{"compound": "brucite (H2MgO2)", "method": "r2SCAN+rVV10", "calculated maximum gap around the Fermi energy [eV]": 5.252, "calculated gap between the highest occupied and lowest unoccupied levels [eV]": 5.252}
{"compound": "PtGa", "space_group": "P213, no. 198", "system": "(001)-oriented surface, 7.5 Å thick", "method": "DFT (PBEsol)", "electron work function [eV]": 4.7}
{"compound": "YSeH", "space_group": "P-6m2, no. 187", "method": "DFT (PBEsol)", "E_f [eV/atom]": -1.5}
{"compound": "GaBP2", "space_group": "R3m", "system": "(11-20) surface, 7.1 Å film", "method": "r2SCAN meta-GGA", "surface energy per unit area [J/m^2]": 0.8}
{"compound": "wurtzite CdS", "system": "(11-20)-oriented surface, 8.3 Å thick", "method": "DFT (PBE)", "electron affinity [eV]": 4.2, "measured": "CdS (P63mc): electron affinity 4.5 eV (approximate value)"}
{"compound": "Cd4Se3S", "space_group": "P-43m, no. 215", "method": "DFT (PBE)", "elastic Debye temperature θD [K]": 185.1}
{"compound": "antifluorite Li2Se", "space_group": "Fm-3m", "system": "(110) surface, 4.3 Å film", "method": "MS2", "calculated bandgap energy [eV]": 3.6}
{"compound": "Cs2Y2Hg2Se3S3", "space_group": "Cm, no. 8", "method": "MACE-MPA-0 (machine-learned potential)", "polycrystalline shear modulus in the Voigt-Reuss-Hill approximation [GPa]": 12.30, "modulus of elasticity (Hill average) [GPa]": 31.45, "highest Γ-point phonon frequency of the simulation cell [1/cm]": 284.0, "formation energy referenced to the Cmcm phases of CsYHgSe3 and CsYHgS3 [meV per atom]": -0.592, "ν_VRH": 0.278, "vL (polycrystal) [km/s]": 2.788}
{"compound": "Ta5As4", "space_group": "I4/m, no. 87", "system": "V_Ta^× center (13-fold site), 27-atom host supercell, As-rich regime", "method": "DFT (PBEsol)", "defect formation energy [eV]": 2.0}
{"compound": "α-CdSO4", "system": "(100)-oriented surface, 16.3 Å thick", "method": "DFT (PBE)", "ionization potential [eV]": 7.6}
{"compound": "K2PdCl6", "space_group": "Fm-3m", "system": "(111) surface, 23.0 Å film", "method": "DFT-LDA", "calculated bandgap energy [eV]": 1.1}
{"compound": "MgHg2Zn3S6", "space_group": "Cm, no. 8", "system": "Ga_Zn center (site 3 of 3), substitution level 1/6", "method": "DFT (PBEsol)", "calculated maximum gap around the Fermi energy [eV]": 0.972, "calculated gap between the highest occupied and lowest unoccupied levels [eV]": 0.000}
{"compound": "SrZnPF", "system": "(100) film, about 8 Å thick", "method": "DFT (PBE)", "electron affinity [eV]": 2.6}
{"compound": "BP", "space_group": "P63/mmc, no. 194", "system": "two-dimensional (2D) nanosheet, number of layers: 2", "method": "r2SCAN+rVV10", "mean NN distance [angstrom]": 1.849, "thickness between the outermost atoms [angstrom]": 3.693, "average spacing between neighboring layers [angstrom]": 3.692}
{"compound": "Al4PAs3", "space_group": "Amm2, no. 38", "system": "H_i^× center, 32-atom supercell, elemental reference states", "method": "PET-OMat-S (machine-learned potential)", "defect formation energy [eV]": 1.4}
{"compound": "Ti2GeSi3", "space_group": "C2, no. 5", "system": "(100)-oriented surface, 6.3 Å thick", "method": "DFT (PBEsol)", "DOS within ~0.2 eV of EF [states/eV per atom]": 0.651}
{"compound": "BaSrNiWO6", "space_group": "F-43m, no. 216", "method": "DFT (PBE)", "calculated bandgap energy [eV]": 1.4}
{"compound": "W2Ge3", "space_group": "I4/mmm, no. 139", "method": "PW91", "DOS within ~0.4 eV of EF [states/eV per atom]": 0.531}
{"compound": "Pt4O4SeS3", "space_group": "P3m1", "method": "HSE06@PBE", "calculated minimum vertical band gap [eV]": 1.555}
{"compound": "TaNbW2S8", "space_group": "Cmm2", "method": "r2SCAN meta-GGA", "E_f [eV/atom]": -0.8}
{"compound": "Janus PtSSe", "space_group": "P3m1", "system": "sheet, 5 layers", "method": "PBE+D3(BJ)", "cleaving energy [J/m^2]": 0.7}
{"compound": "Ga2TeSe", "space_group": "P63mc", "method": "PET-MAD-S 1.6+D3(BJ) (machine-learned potential)", "remark": "without LO-TO splitting", "highest phonon wavenumber at q = 0 (without LO–TO splitting) [1/cm]": 296}
{"compound": "1T-CrTe2", "system": "two-dimensional (2D) nanosheet, number of layers: 4", "method": "rev-vdW-DF2", "electron work function [eV]": 5.3}
{"compound": "HInO2", "space_group": "Pmn21, no. 31", "system": "(100)-oriented surface, 4.9 Å thick", "method": "HSE06@PBE", "ionization potential [eV]": 7.4}
{"compound": "Al6AsP2Sb3", "space_group": "Cm, no. 8", "system": "(010)-oriented surface, 18.6 Å thick", "method": "DFT (PBE)", "electron affinity [eV]": 4.2}
{"compound": "BaSrF2Cl2", "space_group": "Imma, no. 74", "method": "DFT (PBEsol)", "effective mass of electrons [m0]": 0.58}
{"compound": "C", "system": "O substituting for C in a sheet, 1 in 32", "method": "r2SCAN+D3(BJ)", "electron affinity [eV]": 3.5}
{"compound": "Ta2PdS6", "space_group": "C2/m", "system": "sheet, 2 layers", "method": "PBE+D3(BJ)", "DOS within ~0.2 eV of EF [states/eV per atom]": 0.151}
{"compound": "filled skutterudite LaFe4P12", "system": "S_P center, substitution level 1/24", "method": "DFT-LDA", "remark": "doubtful", "DOS within ~0.4 eV of EF [states/eV per atom]": 0.169}
{"compound": "K2Li8TaNbO10", "space_group": "P1", "method": "DFT-LDA", "remark": "doubtful", "effective mass of electrons [m0]": 4.67}
{"compound": "ZrPtSe3Te", "space_group": "P3m1, no. 156", "method": "r2SCAN+D3(BJ)", "lattice parameter a [angstrom]": 3.819, "lattice constant c [angstrom]": 11.77}
{"compound": "B1 LuN", "system": "(001)-oriented surface, 14.1 Å thick", "method": "TPSS", "remark": "doubtful: it includes the strain energy of another functional's geometry", "surface energy per unit area [J/m^2]": 1.2}